Simulation summary

InGaZnO<sub>4</sub> (amorphous, low density, 4.75 g/cm³), Zn atom (bonded to 3 O; to 4 O without the defect; 2.56 Å from the defect) at an O vacancy (charge 0; the missing O was bonded to 1 In and 2 Zn; nearest metals In at 2.0 Å, Zn at 2.2 Å, Zn at 2.6 Å, Ga at 3.1 Å and Ga at 3.3 Å) by LAK on r2SCAN geometries (remark: such values missed their lab check; a learned potential made the glass; includes a lasting rearrangement of the glass) => C_Q (e²qQ/h) of ⁶⁷Zn 47.4 MHz
(101) surface of α-cristobalite SiO<sub>2</sub> with a single-silanol density of 4.9 nm⁻², C atom (in C16H36MgN4; bonded to 2 N and C; one of 2 alike) of reacted bis(N,N'-diisopropylacetamidinato)magnesium (turned into C16H36MgN4 (with H2 from the slab, on O)), at a coverage of 0.61/nm² by PBEsol ΔSCF on r2SCAN+rVV10 geometries (remark: not checked against measurements; other products may be lower) => core-level C 1s binding-energy shift (relative to C bonded to 2 N and C in gaseous Mg(iPr-amd)2) 1.36 eV